Simulation summary

formula  case  functional  minimum H-Ru distance [angstrom]  q_Bader(H solute) [e]  extra boundary-normal displacement of the grains compared with the clean boundary (positive = expansion) [angstrom]
H-doped (21-31) twin boundary in hcp Ru  interstitially segregated, 1.07 solute atoms per square nanometre  DFT-r2SCAN  1.87  -0.21  0.02